Compound  Space group  System  Method  Remark  Result
Ba3CaRuO6 (01-12) surface  R-3c, #167  O-terminated, with Ba beneath, from the bulk band edges  r2SCAN  -  ionization energy 3.30 eV
Mg5SeS4  I4/mmm  (112) surface, ending in MgSe over MgS, from the bulk band edges  HSE06  -  electron affinity 2.39 eV
HgZnTe (Hg fraction 0.486)  F-43m, #216  statistically disordered mixed crystal  r2SCAN+rVV10  -  mixing energy 8.8 meV/atom; interaction parameter 0.070 eV per shared site; density 6.90 g/cm³; volume above Vegard's law -0.4 %
monoclinic LaTaO4  -  V_O, site 4e, (x, y, z) = (0.16, -0.01, 0.14), μ limit with the lowest defect E_form  r2SCAN with HSE06 band edges  further charges may be stable  formation energy with Fermi level in mid gap -1.46 eV
Na2PtC2 (11-20) surface  P-3m1, #164  Na2PtC2-terminated, with Na2PtC2 beneath  r2SCAN  -  tensile surface stress averaged over directions 0.0 N/m
Sc6MgIn (101) surface  P4/mmm, #123  terminated by 2 Sc, with ScIn beneath  r2SCAN  -  work function 2.86 eV
TbTc2  P63/mmc  (0001) surface, ending in Tb over 3 Tc  r2SCAN  -  work function 2.23 eV
double perovskite Ba2TmNbO6 (100) surface  -  O-terminated, with 2 Ba beneath, from the bulk band edges  HSE06  4f levels left out  ionization energy 4.87 eV
HfSiO4  I41/amd  vacancy of O next to a vacancy of O  PBE0  -  binding energy (positive if they attract) (v_O(-2) + v_O(-2) → v_O–v_O(-4)) -0.13 eV
ZnInGaO4  R3m, #160  As_O, 3a (0, 0, 0.36)  HSE06  further charges may be stable  zero phonon line (hole capture at charge -1) 2.50 eV; relaxation energy (hole capture at charge -1) 0.70 eV; mean phonon energy (hole capture at charge -1) 51 meV; lower bound on the Huang Rhys factor (hole capture at charge -1) 13.6; classical barrier to nonradiative capture (hole capture at charge -1) 1.15 eV; emission peak if radiative (hole capture at charge -1) 1.80 eV
Ru2PdGa3 (110) surface  Cmmm, #65  terminated by half a plane of Pd, with Ga beneath  r2SCAN  -  tensile surface stress averaged over directions 2.0 N/m
Sr3VO6 (010) surface  Cmc21, #36  terminated by 2 O, with O, V and 2 Sr beneath, from the bulk band edges  r2SCAN  -  ionization energy 6.45 eV
SrS3  P-421m  As on S's site, site 2c at 0 0.5 0.19, in the growth that favours it most  r2SCAN with HSE06 band edges  further charges may be stable  formation energy with Fermi level at valence band top (charge 0) 1.04 eV; formation energy with Fermi level at valence band top (charge -1) 2.37 eV
ordered ZnTe0.5Se0.5  Cm, #8  Te_Zn, 2a (0.24, 0, 0.75)  HSE06  -  transition level above valence band (-1/-2) 1.69 eV; transition level below conduction band (-1/-2) 0.41 eV
BaSrNiCu  R3m, #160  -  r2SCAN+rVV10  -  volume 31.3 Å³/atom
ZrCuGeP  P4/nmm  (100) surface, ending in ZrCuGeP over ZrCuGeP  r2SCAN  -  work function 4.60 eV